[DFT (r2SCAN)] intermetallic TaMo [P4/nmm]: lattice constant a = 3.209 Å, lattice constant c = 12.96 Å
[DFT (r2SCAN)] Cd3Hg2ZnS6 (cadmium mercury zinc sulfide) [P3m1]: lattice constant a = 4.105 Å, lattice constant c = 20.25 Å
[DFT (r2SCAN)] Ti2V2CN3 [R-3m], P substituting for N (next to 6 V), 1 in 12: lattice constant a = 3.003 Å, lattice constant c = 29.52 Å, mean distance from the doped site to its 6 nearest neighbours = 2.352 Å, change in volume per atom = 4.582 %
[DFT (r2SCAN)] intermetallic PtPd6Au2 [C2/m]: lattice constant a = 8.853 Å, lattice constant b = 3.954 Å, lattice constant c = 8.395 Å